Simulation summary

We ran r2SCAN+rVV10 on LiYUSe4 [#74] and found that its hole mass (along b) is 0.81 m_e, its hole mass (along c) is 9.1 m_e and its hole mass (along a) is 18 m_e.
When InNbF6 [Fm-3m] is calculated with r2SCAN with spin–orbit coupling, the valence spin splitting is 0.00 meV, the valence spin splitting coefficient α is 0.00 eV Å, the conduction split off energy is 0.13 eV, the conduction spin splitting is 0.00 meV and the conduction spin splitting coefficient α is 0.00 eV Å.